Calculated properties

compound & symmetry & experiment & functional & calculated electronic band gap [eV] \\
\hline
thallium copper tantalum sulfide (Tl₃Cu₃Ta₂S₈) & C2 & - & DD-RSH-CAM with spin-orbit coupling & 3.1 \\
strontium lanthanum oxide (Sr₂La₂O₅) & Cmce & - & r2SCAN & 3.9 \\
Th2S3-type Ti₂O₃ & - & Ti2O3 (corundum): band gap = 0.1 eV (approximate, low-temperature semiconducting phase) & GW (G₀W₀@r²SCAN) & 0.6 \\
ordered Sr₀.₂Ca₀.₈O & I4/m & - & HSE06 & 5.2 \\
calcium aluminum molybdenum oxide (Ca₃Al₈MoO₁₆) & P1 & - & HSE06 & 3.4 \\
zirconium vanadium oxide (Zr₁₅VO₃₂) & P1 & - & r²SCAN0 & 4.1 \\
ZnBaOSe & Cmcm & - & HSE06 & 3.0 \\
Si₂Se & Cmcm & - & HSE06 & 0.6 \\
strontium manganese tin oxide (Sr₄MnSn₅O₁₆) & C2/m & - & r²SCANh & 3.2 \\
intermetallic Ba₂SrPd & Pnma & - & r2SCAN & 0.0 \\
ordered CuInTe₁.₅S₀.₅ & C2 & - & HSE06 & 0.9 \\
CdCu₂SiTeSe₃ & Cm & - & DD-r²SCANH with spin-orbit coupling & 1.3 \\
Ga₇Mg₁₆TlP₈N₃₂ & Cm & - & DD-r²SCANH with spin-orbit coupling & 4.4 \\
CdAg₂GeTeS₃ & Cm & - & DD-RSH-CAM with spin-orbit coupling & 1.4 \\
Sn₇Ge₁₆WO₄₈ & C2 & - & HSE06 & 1.0 \\
strontium zirconium selenide (SrZrSe₃) & Pnma & - & HSE06 & 0.8 \\
MgS₂C₂N₂ & C2/c & - & HSE06 & 4.2 \\
pyrochlore Mn₂Lu₂O₇ & - & - & HSE06 & 2.8 \\
scheelite-type ReAgO₄ & - & - & an optimally tuned hybrid with spin-orbit coupling & 4.7 \\
ScSbTe₃ & R3m & - & r²SCANh & 1.2 \\
silver magnesium manganese oxide (Ag₂MgMnO₄) & P2/m & - & r²SCAN+U & 0.8 \\
lead tin telluride (PbSnTe₂) & R3̄m & - & HSE06 & 0.7 \\
Ba2NCl & R-3m & - & DD-r²SCANH with spin-orbit coupling & 2.5 \\
Cu2GeSe2S & Cc & - & HSE06 & 0.7 \\